Simulation summary

With r2SCAN+rVV10, we obtain for the etch step *Zn + *SH + HCl(g) → *Zn-Cl + H2S(g) (HCl turning SH into H2S; once the site has reacted with 1 HCl) on bare zinc-blende ZnS(110) (1.22 nm² surface cell) a Zn-Cl distance at the transition state (a bond that the reaction forms) of 2.30 Å, a S-H distance at the transition state (a bond that the reaction forms) of 1.52 Å, a Cl-H distance at the transition state (a bond that the reaction breaks) of 1.71 Å, a S-Zn distance at the transition state (a bond that the reaction breaks, shortest of 3) of 2.44 Å, a S-Zn distance at the transition state (a bond that the reaction breaks, longest of 3) of 3.60 Å and a lower bound on the transition state's imaginary frequency of 57 cm-1.